{"formula": "BaMg₂Cu₂ intermetallic", "sg": "No. 139", "case": "under uniaxial strain of +1.5% in the [001] direction, other dimensions fixed", "xc": "r²SCAN", "mean distance to the nearest neighbour [Å]": 2.870, "shortest distance from Ba to its first shell of neighbours [Å]": 3.385, "longest distance from Ba to its first shell of neighbours [Å]": 3.794}
{"formula": "HfPtPd₂ intermetallic", "sg": "No. 123", "xc": "HSEsol+SOC", "lowest optical phonon at the zone centre (negative if imaginary) [cm⁻¹]": 108.7}
{"formula": "Sc₅Ni₃ intermetallic", "sg": "No. 123", "xc": "r²SCAN", "volume [Å³/atom]": 18.2}
{"formula": "Y₂CoPtB (yttrium cobalt platinum boride)", "sg": "No. 123", "case": "(110) in-plane biaxial strain of +1.5%", "xc": "PBEsol", "calculated band gap [eV]": 0.00}